Calculated properties

| Crystal | Symmetry | System | Functional | Depairing current density without defects [MA/cm²] |
|---|---|---|---|---|
| LuNbC2 | R-3m, no. 166 | - | derived from Eliashberg theory (on r2SCAN's linear response, with PBEsol's spin-orbit correction) | 0.00 |
| Ta5B6 | Cmmm, no. 65 | - | derived from Eliashberg theory (on r2SCAN's linear response, with PBEsol's spin-orbit correction) | 0.00 |
| Ti3OsB4 | Pmmm, no. 47 | - | derived from Eliashberg theory (on r2SCAN's linear response, with PBEsol's spin-orbit correction) | 0.00 |
| La4GeSbTe2 | P2/m | - | derived from Eliashberg theory (on r2SCAN's linear response, with PBEsol's spin-orbit correction) | 0.00 |
| super-Cmcm InSb | - | - | derived from Eliashberg theory (on r2SCAN's linear response, with PBEsol's spin-orbit correction) | 30 |
| PaSc3Os4 | Im-3m, no. 229 | spin-orbit: if heavy | derived from Eliashberg theory (on r2SCAN's linear response, with PBEsol's spin-orbit correction) | 0.00 |
| HfZr2N | Immm, no. 71 | spin-orbit: if heavy | derived from Eliashberg theory (on r2SCAN's linear response, with PBEsol's spin-orbit correction) | 0.58 |
| Ti5BSb3 | P63/mcm | - | derived from Eliashberg theory (on r2SCAN's linear response, with PBEsol's spin-orbit correction) | 0.00 |
| ZrW2 | Fd-3m, no. 227 | - | derived from Eliashberg theory (on r2SCAN's linear response, with PBEsol's spin-orbit correction) | 0.00 |
| Ta3Sb | Pm-3n, no. 223 | - | derived from Eliashberg theory (on r2SCAN's linear response, with PBEsol's spin-orbit correction) | 0.00 |
| ordered Hf0.25Ti0.75N | Pm-3m, no. 221 | - | derived from Eliashberg theory (on r2SCAN's linear response, with PBEsol's spin-orbit correction) | 217 |
| TaBe2 | Fd-3m | - | derived from Eliashberg theory (on r2SCAN's linear response, with PBEsol's spin-orbit correction) | 0.00 |
| Hf2ZrO | Cc, no. 9 | - | derived from Eliashberg theory (on r2SCAN's linear response, with PBEsol's spin-orbit correction) | 0.00 |
| In4SbTe3 | I4/mmm, no. 139 | - | derived from Eliashberg theory (on r2SCAN's linear response, with PBEsol's spin-orbit correction) | 5.2 |